Calculated properties

Cu (#225), randomly placed Nb atoms on Cu sites, 2.9 defects per 100 lattice sites by DFT-PBEsol -> typical Nb–Nb NN distance 3.97 angstrom, typical separation of Nb from its nearest Cu neighbour 2.57 angstrom, typical Cu–Cu NN distance 2.49 angstrom